When a free-standing (101) film of 5 cation layers cut from polar orthorhombic (Pca21) HfO2 (polar axis c, bare) is calculated with one-shot HSE06 on r2SCAN+rVV10 orbitals and geometries (remark: not checked against measurements; it may have no barrier to the lower form; only metastable; the k-mesh can miss a band edge), the electron affinity (from the bulk band edge, polarization's positive face) is 0.43 eV.